Computed values

HSE06+BSE run on SrB2F8 in P-3m1 finished: lowest direct exciton binding energy = 1.772 eV, lowest bright exciton energy = 8.862 eV, refractive index at 589 nm including excitonic effects = 1.429
DFT-LDA run on NaLiZnSe2 in P3m1 (remark: doubtful: it includes the strain energy of another functional's geometry) finished: heat of formation = -0.98 eV per atom
vdW-DF2 run on Ba2LaCoO6 in Fm-3m, +2% biaxial strain in the (001) plane, other dimensions held finished: total magnetic moment per atom = 0.20 μB per atom
MACE-MPA-0 (machine-learned potential) run on Mg2Pt2ZnIn in P-4m2 finished: arithmetic mean of the Voigt and Reuss shear moduli = 14.52 GPa, Hill-averaged Young's modulus = 40.86 GPa, C11 = 98.44 GPa, C12 = 61.64 GPa, C13 = 60.33 GPa, C33 = 99.34 GPa
r²SCAN run on SrPdSe in I41md, on the lattice of SrPdTe finished: average nearest-neighbour interatomic distance = 2.885 Å, mean Se-site bond distance (CN = 3) = 2.652 Å
GGA-PBEsol run on Ag6BiSbTe4Se4 in P1 finished: volume = 29.5 Å3/atom
r2SCAN+D4 run on ordered InSe0.5S0.5 in P-6m2, +1% biaxial strain in the (0001) plane finished: harmonic average of the effective mass of holes over crystal directions = 0.260 m_0, E_strain = 1.427 meV per atom, average in-plane stress (tensile positive) = 0.869 GPa
r²SCAN run on CuSn2As3 in Cc finished: heat of formation = -0.11 eV per atom
GGA-PBEsol run on Ti2CuAl in P21/m finished: DOS within ~0.2 eV of EF = 0.744 states/eV per atom
GGA-PBEsol run on Pb3Te2Br2 in C2/m (remark: without LO-TO splitting) finished: ω_max(Γ) = 120 cm^-1
GGA-PBEsol run on In2Al3As3Sb2 in Imm2 finished: longitudinal sound velocity vl (polycrystalline) = 4.511 km/s, shear sound speed (polycrystalline) = 2.472 km/s, θD from the mean sound velocity = 272.4 K
GGA-PBEsol run on Nb3W3Ga2 in R32, +1.5% biaxial strain in the (11-20) plane, other dimensions held finished: DOS within ~0.2 eV of EF = 1.043 states/eV per atom, E_strain = 10.38 meV per atom, average in-plane stress (tensile positive) = 6.782 GPa